{"compound": "polar orthorhombic (Pca21) ZrO2 with Sr on 3.12% of the cation sites and compensating vacancies on 1.56% of the O sites", "system": "(111) film at +3% biaxial strain, one quasi-random Zr31SrO63 cell", "method": "r2SCAN+rVV10", "average AIM (Bader) charge of Sr [e]": 1.60, "average AIM (Bader) charge of Zr [e]": 2.69, "average AIM (Bader) charge of O [e]": -1.35}
{"compound": "monoclinic (P21/c) HfO2 with Sr on 6.25% of the cation sites and compensating vacancies on 3.12% of the O sites, with the dopants filling adjacent cation planes in turn, normal to the polar phase's b axis", "system": "stress-free, Hf30Sr2O62 cell", "method": "r2SCAN+rVV10", "average AIM (Bader) charge of Sr [e]": 1.60, "average AIM (Bader) charge of Hf [e]": 2.71, "average AIM (Bader) charge of O [e]": -1.36}